Simulation summary

a-SiO2 with a surface OH coverage of 4.1 per nm², Ge2H6 adsorbed, 1.45 nm² supercell, gas pressure 10 Pa by transition-state theory on HSE06-D3(BJ)//r2SCAN+rVV10 (remark: not checked against measurements; one patch of a glass that a learned potential made; the slab has a lower form) => lg θ_eq for molecular adsorption at 250 °C, with no reactions considered -5.7